Simulation summary

Be3Mn4Ge3O12S (P-43n) | r²SCAN+U and HSE06 | high-frequency dielectric constant: 3.12 | ionic dielectric constant: 3.71 | refraction index: 1.77 | birefringence: 0.000 | sub-bandgap reflectance: 0.077 | electronic contribution to the polarizability: 29.9 Å³ per formula unit
Mg2InWO6 (#1) | r²SCAN+U and HSE06 | high-frequency dielectric constant: 4.26 | ionic dielectric constant: 10.8 | refraction index: 2.06 | birefringence: 0.048 | sub-bandgap reflectance: 0.120 | electronic contribution to the polarizability: 13.9 Å³ per formula unit